Calculated properties

orthorhombic UScLiSe$_{4}$ (Imma) was studied in r²SCAN+rVV10, where its mean electron mass equals 5.10 m_e.

Within r²SCAN+rVV10, triclinic C$_{5}$H$_{16}$NO$_{5}$P (P-1) is found to have a mean electron mass of 0.95 m_e.

monoclinic K$_{5}$HF$_{4}$ (C2/m) was studied in r2SCAN meta-GGA, where its mean electron mass equals 0.89 m_e.

hexagonal ReMg$_{3}$H$_{7}$ (P6$_{3}$/mmc) was studied in r2SCAN meta-GGA, where its mean electron mass equals 1.10 m_e.

Within r2SCAN meta-GGA, rhombohedral IrLa$_{2}$K$_{2}$O$_{7}$ (R-3c) is found to have a mean electron mass of 7.80 m_e.

orthorhombic AlBaSi$_{4}$O$_{3}$N$_{5}$ (Cmc2$_{1}$) was studied in r2SCAN meta-GGA, where its mean electron mass equals 0.66 m_e.

Within r²SCAN+rVV10, Ra2BiI (R-3m) is found to have a mean electron mass of 0.41 m_e.

Within r²SCAN+rVV10, rhombohedral ordered KHg$_{0.5}$Zn$_{0.5}$Br$_{3}$ (R3) is found to have a mean electron mass of 0.46 m_e.

Within r²SCAN+U, Li2MnSiO4 (Pc) is found to have a mean electron mass of 0.52 m_e.

monoclinic PuHgLi$_{2}$Cl$_{8}$ (P2/m) was studied in r²SCAN+rVV10, where its mean electron mass equals 13.00 m_e.

Within r2SCAN meta-GGA, monoclinic TiCaGe$_{2}$O$_{7}$ (C2) is found to have a mean electron mass of 5.80 m_e.

Within r2SCAN meta-GGA, trigonal PtAgNaF$_{6}$ (P-31c) is found to have a mean electron mass of 3.10 m_e.

Within r²SCAN+rVV10, monoclinic Ce$_{2}$LaNa$_{3}$S$_{6}$ (C2/m) is found to have a mean electron mass of 1.40 m_e.

Within r²SCAN+rVV10, hexagonal NaK$_{2}$Sb (P6$_{3}$/mmc) is found to have a mean electron mass of 0.17 m_e.

Rb3Co2PaO6 (C2/m) was studied in r²SCAN+U, where its mean electron mass equals 8.50 m_e.

triclinic CaMg(HAsO$_{4}$)$_{2}$·2H$_{2}$O (P-1) was studied in r²SCAN+rVV10, where its mean electron mass equals 0.50 m_e.

Rb4PrAc3O8 (R-3m) was studied in r2SCAN meta-GGA, where its mean electron mass equals 0.48 m_e.

monoclinic AlSCl (C2/m) was studied in r²SCAN+rVV10, where its mean electron mass equals 0.53 m_e.

tetragonal WCs$_{2}$SCl$_{5}$ (I4mm) was studied in r²SCAN+U+rVV10, where its mean electron mass equals 4.40 m_e.

Within r²SCAN+rVV10, trigonal SnBiRbBr$_{6}$ (P312) is found to have a mean electron mass of 0.72 m_e.

Within r²SCAN+rVV10, K2LiSrCl5 (Cmc21) is found to have a mean electron mass of 0.86 m_e.

monoclinic ReLi$_{3}$O$_{4}$ (P2/c) was studied in r2SCAN meta-GGA, where its mean electron mass equals 2.20 m_e.

triclinic C$_{12}$H$_{12}$N$_{2}$O$_{3}$S (P-1) was studied in r²SCAN+rVV10, where its mean electron mass equals 19.00 m_e.

Within r2SCAN meta-GGA, rhombohedral InSc$_{3}$Li$_{4}$S$_{8}$ (R-3m) is found to have a mean electron mass of 0.45 m_e.